Zr3CN (R-3), +1.6% uniaxial strain along [0001], other dimensions held | PBE | calculated band gap 0.0 eV
SrSnHfZrO6 (R3m) | HSE06@PBE | calculated band gap 4.5 eV